r2SCAN meta-GGA predicts that CsBrF2 (P63/mmc) has a heat of formation of -1.95 eV atom⁻¹.
HSE06+D3(BJ) predicts that C$_4$H$_{12}$Cl$_2$CuN$_{20}$ (P4nc, no. 104) has a heat of formation of -0.06 eV atom⁻¹.